Crystal & Space group & Theory & Energy of mixing from Si and Sn in the Fd-3m structure [meV/atom] \\
\hline
Sn$_7$Si & #215 & PET-OMat-S (machine-learned potential) & 65.72 \\